Simulation summary

Q: What does HISS give for the Te$_{\mathrm{O}}$ defect in monoclinic HfO$_{2}$ (O site, CN = 3 (Hf), d$_{avg}$ = 2.08 Å, M = 0 μB (q = 0), 1 μB (q = -1)) (remark: the host also self-traps holes; such values missed their lab check)?
A: The emission width at 0 K (hole capture at charge -1) is 0.51 eV.